Computed values

With hybrid DFT (HSE06), we obtain for the (010) surface of BaZn(CN2)2 in Pbca (ending in N over Ba, from the bulk band edges) an EA of 0.29 eV.
With hybrid DFT (HSE06), we obtain for the (V$_{\mathrm{Hf}}$ + H$_{\mathrm{i}}$) complex in o-HfO$_{2}$ in Pca2$_{1}$, No. 29 (remark: v_Hf–H_i(-5) may not be converged) a M$_{tot}$ (q = -5) of 0 μB.
With r2SCAN+rVV10 with HSE06 band edges, we obtain for the N$_{\mathrm{Se}}$ defect in MoW$_{7}$Se$_{16}$ in P-6m2, No. 187 (defect on 6n (0.83, 0.17, 0.13), at its most favourable allowed chemical potentials) a formation energy at the VBM for charge state 0 of 1.44 eV and a formation energy at the VBM for charge state -1 of 1.77 eV.
With r2SCAN with HSE06 band edges, we obtain for the Mg$_{\mathrm{Be}}$ defect in Be$_{2}$MgS$_{3}$ in Cc, No. 9 (4a site, fractional coordinates 0.5, 0.24, 0.99, growth limit where the defect forms most readily) a formation energy at the VBM for charge state +1 of 0.21 eV, a formation energy at the VBM for charge state 0 of 0.29 eV, a formation energy at the VBM for charge state -1 of 4.96 eV and a formation energy at the VBM for charge state -2 of 9.51 eV.